Simulation summary

At the MACE-MPA-0 (machine-learned potential) level, PbHg2ZnTe4 (space group R3m) shows a formation energy of -0.26 eV atom⁻¹.

At the rSCAN level, Mg2Hg3S5 (space group I-4m2) shows a formation energy of -0.78 eV atom⁻¹.

At the rev-vdW-DF2 level, Pb2Bi2S5 (space group P-3m1) (P-3m1 order with 0% unlike pairs) shows a formation energy of -0.42 eV atom⁻¹.

At the rev-vdW-DF2 level, PtS₂Te₂V (space group P2/m) shows a formation energy of -0.47 eV atom⁻¹.